Simulation summary

[MACE-MPA-0 (machine-learned potential)] Sc6IrSb2 (scandium iridium antimonide) (P31m), neutral antisite antimony on the scandium sublattice (SbSc) (11-fold site), 27-atom cell, μ_i = μ_i(pure element): formation energy = 0.76 eV
[AM05] MgCd2S3 (Cm), neutral Cd vacancy (site 4 of 4), 36-atom cell, from the pure elements (remark: doubtful: it includes the strain energy of another functional's geometry): formation energy = 4.30 eV
[DFT-PBEsol] Ac2O3 (P-3m1), neutral Ac vacancy, 30-atom cell, Ac-rich: formation energy = 11.99 eV
[DFT-r2SCAN] Mg4RhGa intermetallic (I4/mcm), neutral rhodium vacancy defect (VRh), 24-atom cell, μ_i = μ_i(pure element) (remark: doubtful): formation energy = 2.18 eV
[DFT-PBEsol] YSc6InN8 (yttrium scandium indium nitride) (R3m), neutral nitrogen vacancy defect (VN) (site 6 of 8), 48-atom cell, μ_i = μ_i(pure element): formation energy = 1.60 eV
[SOGGA] Mg2Rh2Al intermetallic (P4/mbm), neutral antisite rhodium on the aluminum sublattice (RhAl), 40-atom cell, μ_i = μ_i(pure element) (remark: doubtful: it includes the strain energy of another functional's geometry): formation energy = 2.44 eV
[SevenNet-0 (machine-learned potential)] ordered Cd0.25Hg0.75S0.5Te0.5 (Amm2), neutral sulfur vacancy defect (VS), 32-atom cell, μ_i = μ_i(pure element): formation energy = 0.79 eV
[MS0] Ga6AlAs7 (gallium aluminum arsenide) (Imm2), neutral antisite gallium on the arsenic sublattice (GaAs) (site 3 of 4), 28-atom cell, μ_i = μ_i(pure element) (remark: doubtful: it includes the strain energy of another functional's geometry): formation energy = 2.26 eV
[PET-OMAD-S (machine-learned potential)] Ca2Pd4Ga3Sb (calcium palladium gallium antimonide) (P-4m2), neutral palladium vacancy defect (VPd) (site 2 of 3), 30-atom cell, μ_i = μ_i(pure element): formation energy = 1.54 eV
[mBEEF] CoPtNiSi3 (R3m), neutral Pt-on-Ni antisite, 24-atom cell, from the pure elements (remark: doubtful: it includes the strain energy of another functional's geometry): formation energy = -0.48 eV
[DFT-HSE06] SrGaBi intermetallic (Pnma), neutral bismuth vacancy defect (VBi), 24-atom cell, μ_i = μ_i(pure element) (remark: doubtful: it includes the strain energy of another functional's geometry): formation energy = 1.80 eV
[DFT-HSE06] Li2PdSb (lithium palladium antimonide) (F-43m), neutral lithium vacancy defect (VLi) (next to 4 Li and 4 Sb), 32-atom cell, μ_i = μ_i(pure element) (remark: doubtful: it includes the strain energy of another functional's geometry): formation energy = 1.14 eV
[revTPSS] Ga3Al3P4As2 (Cm), neutral aluminum vacancy defect (VAl) (next to 3 As and 1 P), 36-atom cell, μ_i = μ_i(pure element) (remark: doubtful: it includes the strain energy of another functional's geometry): formation energy = 3.90 eV
[r2SCAN+SOC] ScIrCoIn intermetallic (F-43m), neutral antisite indium on the scandium sublattice (InSc), 32-atom cell, μ_i = μ_i(pure element): formation energy = 2.01 eV
[DFT (LDA)] ordered W0.5Mo0.5S0.5SeTe0.5 (P3m1), neutral antisite sulfur on the tungsten sublattice (SW) (next to 6 Se), 48-atom cell, μ_i = μ_i(pure element) (remark: doubtful: it includes the strain energy of another functional's geometry): formation energy = 4.67 eV
[DFT-PBEsol] K7TaAs4 (potassium tantalum arsenide) (Pmn2_1), neutral arsenic vacancy defect (VAs) (8-fold site), 24-atom cell, μ_i = μ_i(pure element): formation energy = 3.24 eV